Computed values

1. Sc6BSe5 in C2/m, P incorporated on the Se sublattice (P_Se) (site 3 of 3), 1 in 15: r2SCAN electronic density of states near the Fermi level (within about 0.4 eV) 0.400 states/eV per atom
2. NiCuAl3 in P3m1: PBEsol electronic density of states near the Fermi level (within about 0.4 eV) 0.205 states/eV per atom
3. Cr2RhN (chromium rhodium nitride) in P-6m2, neutral N-on-Cr antisite defect (N_Cr), 36-atom cell: r2SCAN+rVV10 electronic density of states near the Fermi level (within about 0.4 eV) 0.828 states/eV per atom
4. Zr3Co2PtAl3 intermetallic in P-62m, Ru incorporated on the Co sublattice (Ru_Co), 1 in 6: HSE06 electronic density of states near the Fermi level (within about 0.4 eV) 0.346 states/eV per atom
5. TaW4 in I4/m: HSE12 electronic density of states near the Fermi level (within about 0.4 eV) 0.287 states/eV per atom
6. MoNb2CN2 in P3m1, neutral C vacancy (V_C), 24-atom cell: WC electronic density of states near the Fermi level (within about 0.4 eV) 0.399 states/eV per atom
7. UFe2B6 (uranium iron boride) in Immm, Se incorporated on the B sublattice (Se_B) (3-fold site), 1 in 18: LDA electronic density of states near the Fermi level (within about 0.4 eV) 0.851 states/eV per atom, spin polarization near the Fermi level 8.71 %, M_tot per cell 1.966 μ_B, largest local magnetic moment (spin contribution) 0.746 μ_B
8. La6AsP2Te3 in P-1, neutral Te vacancy (V_Te) (site 1 of 2), 36-atom cell: AM05 electronic density of states near the Fermi level (within about 0.4 eV) 0.496 states/eV per atom
9. Sr2NiGe2 in C2/m, neutral Ni vacancy, 30-atom cell: HSE06 electronic density of states near the Fermi level (within about 0.4 eV) 0.440 states/eV per atom
10. cubic perovskite BaMoO3 in Pm-3m, Cd substituting for Mo, 1 in 8: r2SCAN electronic density of states near the Fermi level (within about 0.4 eV) 0.365 states/eV per atom
11. Zr2TiTe6, neutral Zr-on-Te antisite (next to 2 Ti and 1 Zr) in a sheet, 27-atom cell: r2SCAN electronic density of states near the Fermi level (within about 0.4 eV) 0.528 states/eV per atom
12. MnIr3 in I4/mmm, neutral Ir vacancy (site 2 of 2), 32-atom cell: SOGGA electronic density of states near the Fermi level (within about 0.4 eV) 0.954 states/eV per atom, M_tot per cell 0.001 μ_B, largest local magnetic moment (spin contribution) 2.923 μ_B
13. CaMgAl4 intermetallic in F-43m, neutral Al-on-Mg antisite defect (Al_Mg), 48-atom cell: r2SCAN (remark: doubtful) electronic density of states near the Fermi level (within about 0.4 eV) 0.506 states/eV per atom
14. MgLaSn intermetallic in P31m, neutral Sn interstitial (Sn_i), 27-atom cell: PBEsol electronic density of states near the Fermi level (within about 0.4 eV) 0.574 states/eV per atom
15. AgMnTiS4 in Imma: r2SCAN electronic density of states near the Fermi level (within about 0.4 eV) 0.335 states/eV per atom, largest local magnetic moment (spin contribution) 3.559 μ_B
16. MgNbPt2 intermetallic in P4/mmm, neutral H in an interstitial position (H_i), 32-atom cell: LDA electronic density of states near the Fermi level (within about 0.4 eV) 0.426 states/eV per atom
17. BiPt4Sb3As4 in R3: TPSS electronic density of states near the Fermi level (within about 0.4 eV) 0.168 states/eV per atom
18. Fe3In intermetallic in P63/mmc: MS1 electronic density of states near the Fermi level (within about 0.4 eV) 0.583 states/eV per atom, spin polarization near the Fermi level -28.31 %, largest local magnetic moment (spin contribution) 2.590 μ_B
19. Sn3TiS6Te2 in P3m1: SOGGA electronic density of states near the Fermi level (within about 0.4 eV) 0.294 states/eV per atom
20. ScAgGe (scandium silver germanide) in P-6m2: HSE12s electronic density of states near the Fermi level (within about 0.4 eV) 0.225 states/eV per atom
21. Zr3Ge (zirconium germanide) in P1: AM05 electronic density of states near the Fermi level (within about 0.4 eV) 0.994 states/eV per atom
22. BaSrPtZn intermetallic in R3m: PBEsol electronic density of states near the Fermi level (within about 0.4 eV) 0.724 states/eV per atom
23. Mo3N2 in R-3m, P substituting for N, 1 in 14: LDA electronic density of states near the Fermi level (within about 0.4 eV) 0.546 states/eV per atom
24. NbNiCuAl in F-43m: r2SCAN+rVV10 electronic density of states near the Fermi level (within about 0.4 eV) 0.505 states/eV per atom
25. Ir5Co9 intermetallic in P3m1: optB88-vdW electronic density of states near the Fermi level (within about 0.4 eV) 1.279 states/eV per atom, spin polarization near the Fermi level -4.42 %, largest local magnetic moment (spin contribution) 1.604 μ_B
26. MoAl5 intermetallic in R-3c: LDA electronic density of states near the Fermi level (within about 0.4 eV) 0.261 states/eV per atom
27. Ca2Au3Zn6 intermetallic in P31m, neutral Zn vacancy (V_Zn) (7-fold site), 33-atom cell: HSE06 electronic density of states near the Fermi level (within about 0.4 eV) 0.357 states/eV per atom
28. Al2In2NAs3 in Amm2: AM05 electronic density of states near the Fermi level (within about 0.4 eV) 0.172 states/eV per atom
29. PdPt3Se8 (palladium platinum selenide) in R-3: LDA electronic density of states near the Fermi level (within about 0.4 eV) 0.573 states/eV per atom, Poisson's ratio (Voigt–Reuss–Hill average) 0.370, longitudinal sound speed in the polycrystalline material 4.325 km s⁻¹, transverse acoustic velocity vT in polycrystalline form 1.962 km s⁻¹, θD from the mean sound velocity 247.5 K
30. Ba2Mg3Al intermetallic in R-3m, Sn incorporated on the Al sublattice (Sn_Al), 1 in 4: SCAN electronic density of states near the Fermi level (within about 0.4 eV) 0.752 states/eV per atom
31. WAl5 in P6322: r2SCAN+rVV10 electronic density of states near the Fermi level (within about 0.4 eV) 0.163 states/eV per atom
32. Nb4SiC2 in Cmcm, Sb incorporated on the Si sublattice (Sb_Si), 1 in 6: PBEsol electronic density of states near the Fermi level (within about 0.4 eV) 0.431 states/eV per atom